DFT results

Q: What does LDA on r2SCAN+rVV10 geometries give for a freestanding Hf0.5Zr0.5O2 membrane with (100) faces and 4 cation layers, derived from the polar oIII polymorph (Pca2_1) (polar along c, alternating Hf/Zr cation planes, lateral lattice relaxed (areas as cut), bare surfaces named after the polarization direction as cut) (remark: not checked against measurements; the film left that phase as it relaxed, and what it became depends on the search)?
A: The surface excess energy per unit area relative to the parent crystal, averaged over both sides is 1.266 J/m², the ΔE_tot w.r.t. the bulk P21/c phase is 547.3 meV per cation and the vacuum level offset ΔE_vac (positive polar face minus negative polar face) is 0.01 eV.